DFT results

*BH2OC(CF3)(CHC(CF3)(O)) dissociation to *hfac + *BH2 on Ru(0001), hfac: hexafluoroacetylacetonate
functional: harmonic transition-state theory on rev-vdW-DF2
remark: this method missed its lab check on barriers
log10(kf/s⁻¹) at 200 °C: 5.7
log10(kf/s⁻¹) at 300 °C: 7.0
log10(kf/s⁻¹) at 400 °C: 7.9
log10 of the reverse rate coefficient in s⁻¹ per surface site at 300 °C, for unit coverages of the reacting species: 9.1
common logarithm of the reaction probability per molecule striking the surface from the gas at 300 °C: 0.0

Mo(321): cyclo[C(CH2CH3)CH2CH2CH2CHCH]* → cyclo[C(CH2CH3)CH2CH2CHCHCH]* + H*
functional: harmonic transition-state theory on rev-vdW-DF2
remark: this method missed its lab check on barriers
log10(kf/s⁻¹) at 200 °C: 8.0
log10(kf/s⁻¹) at 300 °C: 8.9
log10(kf/s⁻¹) at 400 °C: 9.5
log10 of the reverse rate coefficient in s⁻¹ per surface site at 300 °C, for unit coverages of the reacting species: 3.7